{"formula": "Y2Cu5Ga3", "sg": "No. 72", "xc": "DFT-r2SCAN", "interband part of Im ε(ω) at a photon energy of 3 eV": 6.7, "interband part of Im ε(ω) at a photon energy of 5 eV": 7.7}
{"formula": "YCu3Si2", "sg": "No. 12", "xc": "DFT-r2SCAN", "ρλ product along the least favorable axis [×10⁻¹⁶ Ω m²]": 26.2}
{"formula": "Y3Fe2Ir4", "sg": "P-1", "xc": "DFT-r2SCAN", "per-atom electron population of the occupied Y(4d) states": 2.2, "normalized first moment of the occupied Y 4d projected density of states about EF [eV]": -2.70, "per-atom electron population of the occupied Fe(3d) states": 6.6, "normalized first moment of the occupied Fe 3d projected density of states about EF [eV]": -3.10, "per-atom electron population of the occupied Ir(5d) states": 8.0, "normalized first moment of the occupied Ir 5d projected density of states about EF [eV]": -2.96}
{"formula": "Sr4Th3ZrN8", "sg": "No. 166", "xc": "r2SCAN shifted to the HSE06 gap", "calculated optical absorption onset relative to Eg [eV]": 0.06, "direct absorption onset at α = 10 μm⁻¹ [eV]": 2.23, "coefficient of direct absorption for 589 nm light [per μm]": 8.4, "ideal solar cell efficiency η (thickness L = 0.5 μm, direct absorption) [%]": 30.6}